{"compound": "V6B3C", "space_group": "Amm2", "method": "r2SCAN+SOC", "average volume per atom [Å^3/atom]": 9.6}
{"compound": "Ni2VIn3Se6", "space_group": "P-62m", "method": "DFT-PBEsol", "average volume per atom [Å^3/atom]": 21.2}